Simulation summary

- low-density amorphous InGaZnO4 (5.53 g/cm³), In atom (with a share of the trapped electrons; neighbours O at 2.05, 2.14 and 2.18 Å; nearest metal In at 2.93 Å; 2.65 Å from the defect) at an O vacancy holding one H (charge -1; as H on metal; the missing O was bonded to 3 In and 1 Ga; nearest metals Ga at 2.0 Å, In at 2.2 Å, In at 2.3 Å, In at 2.7 Å and In at 3.0 Å): HSE06 on r2SCAN geometries (remark: such values missed their lab check, which had only other elements; a learned potential made the glass; metals trap two of the electrons, and in HSE06 such forms are almost never as stable as charge +1) quadrupole coupling C_Q of ¹¹⁵In 195 MHz, field-gradient asymmetry η 0.65
- CCCO/Cu(111): rev-vdW-DF2 net Bader charge on the adsorbate -0.46 e, work function change on adsorption (one adsorbate per 0.9 nm²) 0.20 eV, highest harmonic wavenumber of the adsorbate 2201 cm-1
- reaction Ru(C6H6)(chd)* + O* → Ru(C6H6)* + cyclo[CH(O)CH2CH2CHCHCH]* on Ru(0001) precovered with 7.5 O per nm², 1.59 nm² cell, chd: 1,3-cyclohexadiene: harmonic transition-state theory on r2SCAN+rVV10//rev-vdW-DF2 (remark: the same calculation in rev-vdW-DF2 missed its lab check on clean surfaces' barriers; only an estimate, as no saddle converged; may be too fast, as any rise to the separated fragments isn't counted) log10 of the forward rate constant in s⁻¹ (200 °C, per site at unit coverages) -37.9, log10 of the forward rate constant in s⁻¹ (300 °C, per site at unit coverages) -29.1, log10 of the forward rate constant in s⁻¹ (400 °C, per site at unit coverages) -23.0
- amorphous SiO2 with 4.1 OH/nm², benzoic acid adsorbed, A = 1.45 nm², P = 10 Pa: transition-state theory on optB88-vdW//r2SCAN+rVV10 (remark: not checked against measurements; one patch of a glass that a learned potential made; the slab has a lower form) log10 of the equilibrium fractional coverage by the intact molecule, ignoring reactions (250 °C) -0.4
- monoclinic HfO2, aluminum dopant on a hafnium site, charge +1, spin 1, about C1 symmetry, nucleus: Hf with 7 O at 2.01 to 2.29 Å, 4.08 Å from the atom with the most spin: PBEsol on HSE06 geometries (remark: a lower, rearranged state exists; the isotropic part lacks core polarization) isotropic ¹⁷⁷Hf hyperfine coupling a -7.29 MHz, axial ¹⁷⁷Hf hyperfine coupling b (A∥ = a + 2b) 0.05 MHz
- interstitial O solute at an asymmetric Σ23 40.5° grain boundary in bcc Mo with (5 -14 3)/(-5 -13 6) boundary planes, MLIP stability rank 1/86 (rank 1 most stable), solute coverage 0.66 atoms/nm²: RPBE (remark: not checked against measurements) segregation energy from its most stable site in bulk Mo (negative if bound) -2.33 eV
- sapphire (Al2O3), carbon at an interstitial site, charge +3, spin 1/2, about C1 symmetry, nucleus: O with 4 Al at 1.86 to 1.98 Å, 2.44 Å from the atom with the most spin: DFT-HSE06 (remark: a lower, rearranged state exists) principal ¹⁷O hyperfine value (smallest in size) -8.86 MHz, principal ¹⁷O hyperfine value (middle in size) -8.87 MHz, principal ¹⁷O hyperfine value (largest in size) -29.0 MHz, core-polarization part of the isotropic ¹⁷O hyperfine coupling 4.92 MHz
- a-InGaZnO (In:Ga:Zn = 1:1:2), In atom (bonded to 6 O; 3.59 Å from the defect) at interstitial H (charge -1; as H on metal; nearest metals Zn at 1.8 Å, In at 1.9 Å, Zn at 2.9 Å, Ga at 3.0 Å and Zn at 3.2 Å): DFT-r2SCAN (remark: not checked against measurements; a learned potential made the glass; usually not the lowest form at this charge; without the cell's charged background, about 0.2 eV higher per unit of positive charge; with the core hole its sign may differ) initial-state In 1s binding-energy shift (relative to its element's mean in the defect-free film) -0.19 eV, initial-state In 1s binding-energy shift (relative to the same atom without the defect) -0.14 eV
- NiCp adsorbed on Al/Ni-terminated NiAl(110) precovered with 3.7 I per nm², 1.64 nm² cell: optB88-vdW//rev-vdW-DF2 (remark: the same calculation in rev-vdW-DF2 missed its lab check on clean surfaces; the clean surface's cell may differ in width) change in adsorption energy from the clean surface (positive if weaker) -0.16 eV
- one oxygen atom introduced into the amorphous Ta75Si25 structure, in one cell, at the most stable site, with nearby atoms Ta 2.13, Ta 2.17, Ta 2.19, Ta 2.21, Ta 2.22, Ta 2.47 Å away: DFT-r2SCAN (remark: a learned potential made the glass) vibrational frequency of O in the fixed host (lowest of three modes) 311 cm⁻¹, vibrational frequency of O in the fixed host (middle of three modes) 426 cm⁻¹, vibrational frequency of O in the fixed host (highest of three modes) 498 cm⁻¹
- rutile-type TiO2, (100) film at +3% biaxial strain, space group Pnn2, the ideal rutile cell's axes: r2SCAN+rVV10 (remark: not checked against measurements) lattice constant a 4.438 Å, lattice constant b 4.721 Å, lattice constant c 3.039 Å, volume per formula unit 31.84 Å³
- HF-mediated Si–N bond breaking with H3O⁺ participation in the SiF3-N(SiH3)2 cluster model of SiN_x in aqueous media, 3 additional explicit water molecules, 1 M preassociated etchant, associative pathway: ωB97M-V/SMD//B3LYP-D4 (remark: this method missed its lab check) Gibbs energy of the product complex relative to the separated reactants (25 °C) -37.8 kJ/mol
- OH/H-terminated Si(100)-(2×1) (one of each per dimer, all OH on the same side of the dimer row), C atom (in C2HF3O2; bonded to 2 O and C, and to Si of the surface) of reacted CF3COOH (inserted into a surface Si-Si bond), 0.85 nm⁻² coverage: r2SCAN ΔSCF on r2SCAN+rVV10 geometries (remark: not checked against measurements; other products may be lower) core-level C 1s binding-energy shift (relative to C bonded to 2 O and C in gaseous CF3COOH) -4.11 eV, initial-state part of the C 1s shift (relative to C bonded to 2 O and C in gaseous CF3COOH) -1.11 eV, final-state (screening) part of the C 1s shift (relative to C bonded to 2 O and C in gaseous CF3COOH) -3.00 eV
- free-standing (001) slab of tetragonal (P42/nmc) ZrO2 with 6 cation layers, indexing cell 3.6 Å × 3.6 Å × 5.2 Å, HF uptake of 2 per 26 Å² per side: one-shot HSE06 on r2SCAN+rVV10 orbitals and geometries (remark: not checked against measurements; it may have no barrier to the lower form; sensitive to the arrangement of H; only metastable; the k-mesh can miss a band edge) electron affinity (from the bulk band edge, mean of both faces) 2.98 eV